First-principles data

At the r²SCAN+rVV10 level, fluorite-type PbO2 shows a density of 10.67 g/cm³, a cohesive energy of 3.86 eV/atom and a states at Fermi level of 0.121 per eV per atom. As measured, PbO2 (P42/mnm) has a cohesive energy of 970.7 kJ/mol (298.15 K, atomisation enthalpy at 298 K). As measured, PbO2 (plattnerite, P42/mnm) has a density of 9.64 g/cm³.